First-principles data

* rhombohedral barium indium selenide (BaIn2Se2) (R-3m, rhombohedral), (01-15) surface plane: r2SCAN+rVV10 ionisation energy 3.41 eV
* orthorhombic intermetallic Ca5Sm2Rh (Cmcm, orthorhombic): PBEsol shear modulus μ 14 GPa, E-modulus 35 GPa